Simulation summary

1. gas-phase reaction As(NEt2)3 + NH3 → As(NH2)(NEt2)2 + HNEt2: transition-state theory on r2SCAN-D4//PBE0-D3(BJ) (remark: not checked against measurements; the barrier from the reactants' complex may be much higher) log10 of the rate per molecule in s⁻¹ under 100 Pa of the co-reactant (200 °C) -11.5, log10 of the rate per molecule in s⁻¹ under 100 Pa of the co-reactant (300 °C) -9.1, log10 of the rate per molecule in s⁻¹ under 100 Pa of the co-reactant (400 °C) -7.4
2. gas-phase reaction SbI3 + HF → SbFI2 + HI: transition-state theory on PBE0-D3(BJ) (remark: not checked against measurements; the barrier from the reactants' complex may be much higher) log10 of the rate per molecule in s⁻¹ under 100 Pa of the co-reactant (200 °C) -4.1, log10 of the rate per molecule in s⁻¹ under 100 Pa of the co-reactant (300 °C) -2.8, log10 of the rate per molecule in s⁻¹ under 100 Pa of the co-reactant (400 °C) -1.9